{"formula": "C24H36N2O6", "sg": "P-1, #2", "xc": "r2SCAN + SOC", "valence-band spin splitting [meV]": 0.00, "k-linear spin-splitting coefficient of the valence band [eV Å]": 0.00, "CB spin splitting [meV]": 0.00, "conduction-band spin-splitting coefficient α [eV Å]": 0.00}
{"formula": "BrMoSe", "sg": "F-43m, #216", "xc": "r2SCAN + SOC", "valence-band spin splitting [meV]": 110, "CB spin splitting [meV]": 0.00}
{"formula": "C13H11Cl2NO4", "sg": "P-1, #2", "xc": "r2SCAN + SOC", "valence-band spin splitting [meV]": 0.00, "k-linear spin-splitting coefficient of the valence band [eV Å]": 0.00, "CB spin splitting [meV]": 0.00, "conduction-band spin-splitting coefficient α [eV Å]": 0.00}
{"formula": "Li16N8OTa2", "sg": "R-3, #148", "xc": "r2SCAN + SOC", "valence-band spin splitting [meV]": 0.00, "k-linear spin-splitting coefficient of the valence band [eV Å]": 0.00, "CB spin splitting [meV]": 0.00, "conduction-band spin-splitting coefficient α [eV Å]": 0.00}